{"compound": "ordered Cd0.875Zn0.125Te", "space_group": "F-43m", "method": "r²SCAN + spin-orbit coupling", "remark": "The undoped crystal's own electrons and holes change the coefficient by 10 μV/K or more up to 10¹⁸ per cm³ at 900 K, and the second set's often at heavier doping and lower temperature too. Those values hang on the gap, and on giving electrons and holes the same relaxation time. r2SCAN usually makes a gap too narrow. HSE06 gives these bands a gap of 1.32 eV", "intrinsic S at T = 600 K (DOS scattering model) [uV/K]": -807, "intrinsic S at T = 900 K (DOS scattering model) [uV/K]": -535}
{"compound": "Al8C3N4", "space_group": "R-3m", "method": "HSE06 + spin-orbit coupling", "intrinsic S at room temperature (DOS scattering model) [uV/K]": -8, "intrinsic S at T = 600 K (DOS scattering model) [uV/K]": -46, "intrinsic S at T = 900 K (DOS scattering model) [uV/K]": -67}